DFT results

Formula; System; Functional; Remark; Initial-state adsorption energy Ead (negative for binding) [eV]; Overall reaction energy (isolated reactants to isolated products) [eV]; ΔE_rxn from isolated reactants to adsorbed products (before desorption) [eV]; Desorption energy of the gas-phase product [eV]
hydrogen-terminated silicon (111) with one Si-H bond per top-layer atom; etch step (*Si)GeHF2 + HCl(g) → *SiH + GeHClF2(g) (HCl breaking the last Ge-Si back bond), A_cell = 1.15 nm²; rev-vdW-DF2//r2SCAN+rVV10; not checked against measurements; -0.27; -0.08; -0.27; 0.19